Compound & Symmetry & Theory & Remark & Energy of mixing from HfSiO4 and GeSiO4 in the P21 structure [meV/atom] \\
\hline
Hf$_3$GeSi$_4$O$_{16}$ & P1, triclinic & r2SCAN meta-GGA & doubtful: the cell and its end members may not have kept one structure & -14.68 \\